Crystal  Symmetry  Case  Method  Calculated min. direct gap [eV]
Ge5SiN8  Pm  +1% uniaxial strain along [010], other dimensions held  HSE06@PBE  3.922